First-principles data

Crystal, System, Method, Remark, Result
gaseous (CH2SiH3)2, "name: 1,4-disilabutane", G0W0@ωB97X-D3(BJ)//ωB97X-D3(BJ), not checked against measurements, "electron binding energy of occupied level 10, numbered downward from the highest with degenerate levels taken together 20.7 eV; electron binding energy of occupied level 11, numbered downward from the highest with degenerate levels taken together 24.3 eV"
gaseous SiMe(NHMe), name: methyl(methylamido)silicon, G0W0@ωB97X-D3(BJ)//ωB97X-D3(BJ), not checked against measurements, "electron binding energy of occupied level 10, numbered downward from the highest with degenerate levels taken together 21.8 eV; electron binding energy of occupied level 11, numbered downward from the highest with degenerate levels taken together 22.5 eV; electron binding energy of occupied level 12, numbered downward from the highest with degenerate levels taken together 27.5 eV"